Simulation summary

formula, method, remark, result
film of tetragonal Ba3TiS5(001) on cubic PbSe(100), r²SCAN+rVV10, -, work of separation 0.62 J/m²; shortest distance across 2.62 Å; interface dipole -1.85 eV
film of CsCl-type NdZn(110) on cubic TmMg(110), r²SCAN+rVV10, -, work of separation 2.29 J/m²; shortest distance across 2.97 Å; contact potential -0.50 eV
VRh3/α-Ga2O3(0001) metal-semiconductor junction, r²SCAN with HSE06 band edges, this method failed its lab check, electron barrier 0.94 eV; hole barrier 3.68 eV
a-Ba0.8Y0.2O1.1/GaN, r²SCAN with hybrid band edges, a learned potential made the glass; this method failed a lab check: barrier for electrons, electron barrier 1.098 eV
rhombohedral SrNiF6(11-20) deposited on cubic CrN(100), r²SCAN+rVV10 with HSE06 band edges, -, valence offset (film less substrate) -2.39 eV; conduction offset (film less substrate) -0.17 eV
Cmcm TaB(001) on P63/mmc Zr2InN(0001), r²SCAN+rVV10, -, work of separation 4.19 J/m²; shortest distance across 2.45 Å; contact potential -0.92 eV
tetragonal GeO2(110) deposited on orthorhombic Sr2In2O5(100), r²SCAN+rVV10 with HSE06 band edges, -, valence offset (film less substrate) -3.10 eV; conduction offset (film less substrate) -1.64 eV
Ti3AlC2 on c-BN(110), r²SCAN with HSE06 band edges, this method failed its lab check, electron barrier 3.17 eV; hole barrier 2.62 eV